compound & symmetry & method & ΔH$_f$ [eV/atom] \\
\hline
Sc$_{12}$Ir$_2$TeSe$_3$ & P-6 & PET-OMAD-S (machine-learned potential) & -0.96 \\